Computed values

compound	case	method	remark	result
amorphous Al2O3 with 7.2 OH/nm²	reaction [C2H3O2]* + Ru(EtCp)2 → EtCp* + [C2H3O2]Ru(EtCp)* (Ru(EtCp)2 = bis(ethylcyclopentadienyl)ruthenium) at a full inhibitor layer of acetic acid (bound by AcOH + OH* → C2H3O2* + H2O; 5.4 per nm²), lateral cell area 1.11 nm², under 10 Pa of gas	transition-state theory on HSE06-D3(BJ)//r²SCAN+rVV10	not checked against measurements; crowded by its periodic images; from a constrained structure, not a true saddle; one patch of a glass that a learned potential made; the final products' energy is unknown; the reference layer relaxed to a lower form; the slab has a lower form; with estimated vibrations	log10 of net reaction events per site per second at 150 °C, disregarding competing reactions -58.8; log10 of net reaction events per site per second at 250 °C, disregarding competing reactions -48.1; log10 of net reaction events per site per second at 350 °C, disregarding competing reactions -40.7
amorphous TiO2 with 4.1 OH/nm²	reaction O-[C5H13O2Si]* + Hf(NMe2)4 → O-Hf(NMe2)3* + [C5H13O2Si]NMe2 (Hf(NMe2)4 = tetrakis(dimethylamido)hafnium) at a full inhibitor layer of trimethoxy(propyl)silane (bound by Si(nPr)(OMe)3 + H* → SiC5H13O2* + CH4O; 2.0 per nm²), lateral cell area 1.46 nm², under 10 Pa of gas	transition-state theory on r²SCAN+rVV10	not checked against measurements; from a constrained structure, not a true saddle; one patch of a glass that a learned potential made; the separated products may be too high; with estimated vibrations	log10 of net reaction events per site per second at 150 °C, disregarding competing reactions -6.3; log10 of net reaction events per site per second at 250 °C, disregarding competing reactions -6.3; log10 of net reaction events per site per second at 350 °C, disregarding competing reactions -6.2
amorphous HfO2 with 6.7 OH/nm²	reaction O-H* + Hf(MeCp)2Me(OMe) → O-Hf(MeCp)2(OMe)* + CH4 (Hf(MeCp)2Me(OMe) = methoxo(methyl)bis(methylcyclopentadienyl)hafnium) at a full inhibitor layer of trimethoxy(propyl)silane (bound by Si(nPr)(OMe)3 + H* → SiC5H13O2* + CH4O; 2.5 per nm²), lateral cell area 1.19 nm², under 10 Pa of gas	transition-state theory on optB88-vdW//r²SCAN+rVV10	not checked against measurements; from a constrained structure, not a true saddle; one patch of a glass that a learned potential made; the final products' energy is unknown; with estimated vibrations	log10 of net reaction events per site per second at 150 °C, disregarding competing reactions -49.2; log10 of net reaction events per site per second at 250 °C, disregarding competing reactions -40.7; log10 of net reaction events per site per second at 350 °C, disregarding competing reactions -35.0
amorphous Si3N4 with 4.3 NH2 and 4.3 NH per nm²	reaction Mo(CO)6 → Mo(CO)5* + CO at a full inhibitor layer of butanoic acid (bound by nPrCOOH + NH2* → C4H7O2* + NH3; 4.3 per nm²), 1.16 nm² cell, gas at 10 Pa	transition-state theory on rev-vdW-DF2//r²SCAN+rVV10	not checked against measurements; its edge-sharing tetrahedra may be unusually reactive; one patch of a glass that a learned potential made; the slab has a lower form; with estimated vibrations	log10 of net reaction events per site per second at 150 °C, disregarding competing reactions -27.5; log10 of net reaction events per site per second at 250 °C, disregarding competing reactions -22.3; log10 of net reaction events per site per second at 350 °C, disregarding competing reactions -18.8
bare Ru(0001)	reaction [C6H17N2Si]* + Ti(NMe2)4 → NMe2* + [C6H17N2Si]Ti(NMe2)3* (Ti(NMe2)4 = tetrakis(dimethylamido)titanium) at a full inhibitor layer of bis(dimethylamino)dimethylsilane (bound by SiMe2(NMe2)2 → SiC6H17N2* + ½ H2; 1.9 per nm²), less one molecule per cell,, 1.57 nm² cell, gas at 10 Pa	transition-state theory on r²SCAN+rVV10	not checked against measurements; from a constrained structure, not a true saddle; the final products' energy is unknown; with estimated vibrations	log10 of net reaction events per site per second at 150 °C, disregarding competing reactions -22.4; log10 of net reaction events per site per second at 250 °C, disregarding competing reactions -19.4; log10 of net reaction events per site per second at 350 °C, disregarding competing reactions -17.4
methylated amorphous SiO2 (a model of SiOCH), with 2.8 Si-CH3 and 1.4 OH per nm²	reaction O-[C5H13O2Si]* + MoO2Cl2 → O-MoO2Cl* + [C5H13O2Si]Cl at a full inhibitor layer of trimethoxy(propyl)silane (bound by Si(nPr)(OMe)3 + H* → SiC5H13O2* + CH4O; 0.7 per nm²), 1.45 nm² cell, gas at 10 Pa	transition-state theory on HSE06-D3(BJ)//r²SCAN+rVV10	not checked against measurements; one patch of a glass that a learned potential made; the slab may have a lower form; with estimated vibrations	log10 of net reaction events per site per second at 250 °C, disregarding competing reactions -9.4; log10 of net reaction events per site per second at 400 °C, disregarding competing reactions -7.4; log10 of net reaction events per site per second at 550 °C, disregarding competing reactions -6.0
clean (100)-oriented TiN surface	reaction MoO2Cl2 → MoO2Cl2* (between the inhibitors) at a full inhibitor layer of pivalic acid (bound by tBuCOOH → C5H9O2* + ½ H2; 3.9 per nm²), less one molecule per cell,, lateral cell area 1.78 nm², under 10 Pa of gas	transition-state theory on r²SCAN+rVV10	not checked against measurements; from a constrained structure, not a true saddle; the adsorbed precursor is ionized, so this holds only at about one per cell; the top may be a constrained point on the way into the layer; with estimated vibrations	log10 of net reaction events per site per second at 250 °C, disregarding competing reactions 3.2; log10 of net reaction events per site per second at 400 °C, disregarding competing reactions 2.1; log10 of net reaction events per site per second at 550 °C, disregarding competing reactions 1.5
bare Co(0001)	reaction Ru(tmm)(CO)3 → C7H5O3Ru* + H* (by C-H scission; Ru(tmm)(CO)3 = tricarbonyl(trimethylenemethane)ruthenium) at a full inhibitor layer of bis(dimethylamino)dimethylsilane (bound by SiMe2(NMe2)2 → SiC6H17N2* + ½ H2; 0.7 per nm²), 1.47 nm² cell, gas at 10 Pa	transition-state theory on rev-vdW-DF2//r²SCAN+rVV10	not checked against measurements; assumes that the H is carried off; with estimated vibrations	log10 of net reaction events per site per second at 150 °C, disregarding competing reactions 4.2; log10 of net reaction events per site per second at 250 °C, disregarding competing reactions 4.2; log10 of net reaction events per site per second at 350 °C, disregarding competing reactions 4.1
Cu2O(100) with 5.6 bridging OH per nm² (a model of copper's native oxide)	reaction [C2H5O]* + Ru(tmm)(CO)3 → [C2H5O]Ru(tmm)(CO)2* + CO (Ru(tmm)(CO)3 = tricarbonyl(trimethylenemethane)ruthenium) at a full inhibitor layer of ethanol (bound by EtOH + OH* → C2H5O* + H2O; 5.6 per nm²), less one molecule per cell,, 1.43 nm² cell, gas at 10 Pa	transition-state theory on r²SCAN+rVV10	not checked against measurements; a higher saddle may lie on the way; a surface atom is drawn up, over an unknown barrier; an unconfirmed saddle; with estimated vibrations	log10 of net reaction events per site per second at 150 °C, disregarding competing reactions -31.6; log10 of net reaction events per site per second at 250 °C, disregarding competing reactions -25.2; log10 of net reaction events per site per second at 350 °C, disregarding competing reactions -20.8
hydroxylated m-ZrO2(-111), bridging OH coverage 4.5 nm⁻²	reaction O-H* + Ru(tmm)(CO)3 → O-Ru(CO)3(tmm·H)* (Ru(tmm)(CO)3 = tricarbonyl(trimethylenemethane)ruthenium) at a full inhibitor layer of 3-hexyne (bound by hexyne + H* → C6H11*; 3.0 per nm²), lateral cell area 1.33 nm², under 10 Pa of gas	transition-state theory on optB88-vdW//r²SCAN+rVV10	not checked against measurements; a higher saddle may lie on the way; the product can fall back, so it assumes a further step that takes 1 s; with estimated vibrations	log10 of net reaction events per site per second at 150 °C, disregarding competing reactions -39.8; log10 of net reaction events per site per second at 250 °C, disregarding competing reactions -34.8; log10 of net reaction events per site per second at 350 °C, disregarding competing reactions -31.3
H/Ge(100)-(2×1) at one H per dimer atom	reaction PCl3 → PCl2* + Cl*, lateral cell area 1.28 nm², under 10 Pa of gas	transition-state theory on r²SCAN+rVV10	this method missed its lab check on sticking probabilities; a lower path may exist; a structure isn't fully relaxed; other bonds change too; the product can fall back, so it assumes a further step that takes 1 s; the saddle may be that of another motion; with estimated vibrations	log10 of net reaction events per site per second at 150 °C, disregarding competing reactions -21.1; log10 of net reaction events per site per second at 250 °C, disregarding competing reactions -17.0; log10 of net reaction events per site per second at 350 °C, disregarding competing reactions -14.3; log10 of net reaction events per site per second at 450 °C, disregarding competing reactions -13.6
clean W(110) surface	reaction ZrCl4 → ZrCl3* + Cl* at a full inhibitor layer of butanethiol (bound by BuSH → C4H9* + S* + ½ H2; 2.7 per nm²), lateral cell area 1.48 nm², under 10 Pa of gas	transition-state theory on optB88-vdW//r²SCAN+rVV10	not checked against measurements; from a constrained structure, not a true saddle; the inhibitors move aside, over an unknown barrier; the product can fall back, so it assumes a further step that takes 1 s; the top may be a constrained point on the way into the layer; with estimated vibrations	log10 of net reaction events per site per second at 150 °C, disregarding competing reactions -3.5; log10 of net reaction events per site per second at 250 °C, disregarding competing reactions -5.3; log10 of net reaction events per site per second at 350 °C, disregarding competing reactions -6.6
H/Si(100)-(2×1) at one H per dimer atom	reaction Si-H* + MoOF4 → Si-(MoOF4·H)*, lateral cell area 1.18 nm², under 10 Pa of gas	transition-state theory on optB88-vdW//r²SCAN+rVV10	r2SCAN+rVV10 missed its lab check on sticking probabilities; an electron probably moves on adsorption; the product can fall back, so it assumes a further step that takes 1 s; with estimated vibrations	log10 of net reaction events per site per second at 150 °C, disregarding competing reactions -11.7; log10 of net reaction events per site per second at 250 °C, disregarding competing reactions -11.9; log10 of net reaction events per site per second at 350 °C, disregarding competing reactions -12.0; log10 of net reaction events per site per second at 450 °C, disregarding competing reactions -12.1
clean Cu(111) surface	reaction [C4H9O3P]H* + RuO4 → [C4H9O3P]ORuO2(OH)* at a full inhibitor layer of butylphosphonic acid (bound by BuPO3H2 → PC4H10O3* + ½ H2; 5.4 per nm²), lateral cell area 1.48 nm², under 10 Pa of gas	transition-state theory on rev-vdW-DF2//r²SCAN+rVV10	not checked against measurements; the adsorbed precursor is ionized, so this holds only at about one per cell; with estimated vibrations	log10 of net reaction events per site per second at 150 °C, disregarding competing reactions -7.4; log10 of net reaction events per site per second at 250 °C, disregarding competing reactions -6.0; log10 of net reaction events per site per second at 350 °C, disregarding competing reactions -5.0
clean Ir(111) surface	reaction aniline → C6H6N* + H* (by C-H scission), lateral cell area 1.02 nm², under 10 Pa of gas	transition-state theory on optB88-vdW//r²SCAN+rVV10	r2SCAN+rVV10 missed its lab check on sticking probabilities; assumes that the H is carried off; with estimated vibrations	log10 of net reaction events per site per second at 150 °C, disregarding competing reactions 0.0; log10 of net reaction events per site per second at 250 °C, disregarding competing reactions 2.8; log10 of net reaction events per site per second at 350 °C, disregarding competing reactions 4.2; log10 of net reaction events per site per second at 450 °C, disregarding competing reactions 4.1
clean Pt(111) surface	reaction [C6H7N]* + Ru(tmm)(CO)3 → [C6H7N]Ru(tmm)(CO)2* + CO (Ru(tmm)(CO)3 = tricarbonyl(trimethylenemethane)ruthenium) at a full inhibitor layer of aniline (bound by aniline → aniline*; 1.8 per nm²), lateral cell area 1.67 nm², under 10 Pa of gas	transition-state theory on rev-vdW-DF2//r²SCAN+rVV10	not checked against measurements; a spectator ligand has slipped on or left its metal; an unconfirmed saddle; the product can fall back, so it assumes a further step that takes 1 s; the separated products may be too high; with estimated vibrations	log10 of net reaction events per site per second at 150 °C, disregarding competing reactions -1.5; log10 of net reaction events per site per second at 250 °C, disregarding competing reactions -1.3; log10 of net reaction events per site per second at 350 °C, disregarding competing reactions -2.2
native oxide of tungsten, modeled as amorphous WO3 with 4.1 OH per nm²	reaction O-H* + MoCp2H2 → O-MoH2(C5H5)* + CpH (MoCp2H2 = bis(cyclopentadienyl)dihydridomolybdenum), lateral cell area 1.46 nm², under 10 Pa of gas	transition-state theory on HSE06-D3(BJ)//r²SCAN+rVV10	r2SCAN+rVV10 missed its lab check on sticking probabilities; one patch of a glass that a learned potential made	log10 of net reaction events per site per second at 150 °C, disregarding competing reactions -4.1; log10 of net reaction events per site per second at 250 °C, disregarding competing reactions -1.4; log10 of net reaction events per site per second at 350 °C, disregarding competing reactions -0.5; log10 of net reaction events per site per second at 450 °C, disregarding competing reactions 0.1
clean Mo(110) surface	reaction Ru(EtCp)2 → Ru(EtCp)* + EtCp* (Ru(EtCp)2 = bis(ethylcyclopentadienyl)ruthenium) at a full inhibitor layer of butanal (bound by butanal → C4H7O* + ½ H2; 5.9 per nm²), less one molecule per cell,, lateral cell area 1.54 nm², under 10 Pa of gas	transition-state theory on r²SCAN+rVV10	not checked against measurements; from a constrained structure, not a true saddle; the final products' energy is unknown; the inhibitors move aside, over an unknown barrier; with estimated vibrations	log10 of net reaction events per site per second at 150 °C, disregarding competing reactions -74.8; log10 of net reaction events per site per second at 250 °C, disregarding competing reactions -60.8; log10 of net reaction events per site per second at 350 °C, disregarding competing reactions -51.3